Simulation summary

crystal; case; method; remark; thermochemical threshold at 0 K [eV]
dissociation of an isolated S(O)H molecule into SH and O⁻ upon capture of a free electron; -; r²SCAN-D4//ωB97X-D3(BJ); not checked against measurements; 2.89
gas-phase ion-pair formation e⁻ + Zr(NEt2)2 → Zr(NEt2)⁻ + NEt2⁺ (rearranged) + e⁻; -; PBE0-D3(BJ)//ωB97X-D3(BJ); "not checked against measurements; a ground state's spin is unsure"; 8.49
gas-phase dissociative ionization e⁻ + CNMe → CN⁺ + CH3 + 2 e⁻; parent molecule: methyl isocyanide; ωB97M-V//ωB97X-D3(BJ); -; 18.40
electron-induced cleavage of a free CoH(CO) molecule into neutral CoH, the CO⁺ fragment ion and 2 outgoing electrons; -; ωB97M-V//ωB97X-D3(BJ); "not checked against measurements; the double hybrid and the other functionals disagree"; 15.45
gas-phase dissociative ionization e⁻ + Ni(EtCp)H → Ni(EtCp)⁺ + H + 2 e⁻; -; ωB97M-V//ωB97X-D3(BJ); "not checked against measurements; a ground state's spin is unsure"; 9.50
gas-phase dissociative ionization e⁻ + In(EtCp)Me2 → In(EtCp)Me + CH3⁺ + 2 e⁻; -; PBE0-D3(BJ)//ωB97X-D3(BJ); not checked against measurements; 12.44
the gas-phase dissociative ionization e⁻ + CoH(CO) → CoH⁺ + CO + 2 e⁻; -; CCSD(T)//ωB97X-D3(BJ); "not checked against measurements; a large triples correction"; 9.49
electron-induced heterolysis SiO(OH) → SiO⁺ + OH⁻ in the gas phase; -; ωB97M-V//ωB97X-D3(BJ); not checked against measurements; 12.27
gas-phase electron-impact dissociative ionization PO2I + e⁻ → I⁺ + PO2 + 2e⁻; -; PBE0-D3(BJ)//ωB97X-D3(BJ); not checked against measurements; 12.61
gas-phase electron-impact dissociative ionization CHBr3 + e⁻ → Br⁺ + CHBr2 + 2e⁻; -; r²SCAN-D4//ωB97X-D3(BJ); -; 14.22
gas-phase ion-pair formation e⁻ + CoCp(N2) → CoCp⁻ + N2⁺ + e⁻; -; r²SCAN-D4//ωB97X-D3(BJ); "not checked against measurements; a structure keeps a stray imaginary mode"; 16.15
gas-phase dissociative electron attachment e⁻ + InMe(OiPr) → In(OiPr) + CH3⁻; -; PBE0-D3(BJ)//ωB97X-D3(BJ); not checked against measurements; 0.76
gas-phase electron-impact dissociative ionization ReO2Cl + e⁻ → O⁺ + ReOCl + 2e⁻; -; r²SCAN-D4//ωB97X-D3(BJ); not checked against measurements; 20.69
WCl4⁺ + Br + 2e⁻ channel in electron ionization of gaseous WCl4Br; -; ωB97M-V//ωB97X-D3(BJ); not checked against measurements; 10.18
gas-phase dissociative attachment (e + GeCl2(CO) → CO + GeCl2⁻); -; B2GP-PLYP-D3(BJ)//ωB97X-D3(BJ); not checked against measurements; -1.28
dissociation of an isolated GeHBr3 molecule into GeHBr2 and Br⁻ upon capture of a free electron; -; B2GP-PLYP-D3(BJ)//ωB97X-D3(BJ); not checked against measurements; 0.05
the gas-phase dissociative ionization e⁻ + 1,3-C4H6 → CH2CHCHCH + H⁺ + 2 e⁻; parent molecule: 1,3-butadiene; ωB97M-V//ωB97X-D3(BJ); -; 18.22
the gas-phase dissociative ionization e⁻ + RhCp(C2H4) → RhCp⁺ + C2H4 + 2 e⁻; -; ωB97M-V//ωB97X-D3(BJ); not checked against measurements; 8.22
Ga(OH2)⁺ + H + 2e⁻ channel in electron ionization of gaseous GaH(OH2); -; PBE0-D3(BJ)//ωB97X-D3(BJ); not checked against measurements; 7.91
the gas-phase dissociative electron attachment e⁻ + phenol → C6H5O⁻ (SMILES Oc1[c]cccc1) + H; -; B2GP-PLYP-D3(BJ)//ωB97X-D3(BJ); not checked against measurements; 3.10
gas-phase dissociative electron attachment e⁻ + RhCp(CO)(py) → Rh(CO)(py)⁻ (rearranged) + Cp; py: pyridine; ωB97M-V//ωB97X-D3(BJ); "not checked against measurements; far from the other functionals"; 1.98
gas-phase dissociative ionization e⁻ + Ge(OEt)2 → Ge(OEt)⁺ + OEt + 2 e⁻; -; ωB97M-V//ωB97X-D3(BJ); "not checked against measurements; a structure keeps a stray imaginary mode"; 10.20
gas-phase dissociative attachment (e + SiF(NCO) → NCO + SiF⁻); -; CCSD(T)//ωB97X-D3(BJ); not checked against measurements; 4.11
the gas-phase dissociative electron attachment e⁻ + SiH3(hfac) → SiH2(hfac) + H⁻; hfac: hexafluoroacetylacetonato; ωB97M-V//ωB97X-D3(BJ); not checked against measurements; 0.92
the gas-phase dissociative electron attachment e⁻ + FeOBr2 → FeOBr⁻ + Br; -; PBE0-D3(BJ)//ωB97X-D3(BJ); not checked against measurements; -0.79
electron-induced cleavage of a free Ir(CO)(PF3) molecule into neutral Ir(CO), the PF3⁺ fragment ion and 2 outgoing electrons; -; r²SCAN-D4//ωB97X-D3(BJ); not checked against measurements; 12.97
gas-phase dissociative electron attachment e⁻ + Mg(NMe2)2 → Mg(NMe2) + NMe2⁻; -; PBE0-D3(BJ)//ωB97X-D3(BJ); not checked against measurements; 2.23
gas-phase dissociative electron attachment e⁻ + TaEtCl → TaCl + C2H5⁻; -; PBE0-D3(BJ)//ωB97X-D3(BJ); "not checked against measurements; a ground state's spin is unsure"; 3.64
the gas-phase dissociative electron attachment e⁻ + HfMe(NMe2) → HfMe⁻ + NMe2; -; r²SCAN-D4//ωB97X-D3(BJ); "not checked against measurements; the spin-orbit correction may lower a closed shell slightly too much"; 3.60
gas-phase dissociative ionization e⁻ + Se(OEt)2 → Se(OEt)⁺ + OEt + 2 e⁻; -; B2GP-PLYP-D3(BJ)//ωB97X-D3(BJ); "not checked against measurements; a structure keeps a stray imaginary mode"; 10.87
gas-phase dissociative electron attachment e⁻ + InCl2(NEt2) → InCl(NEt2)⁻ + Cl; -; r²SCAN-D4//ωB97X-D3(BJ); not checked against measurements; 1.23
CFBr⁺ + H + 2e⁻ channel in electron ionization of gaseous CHFBr; -; ωB97M-V//ωB97X-D3(BJ); not checked against measurements; 13.04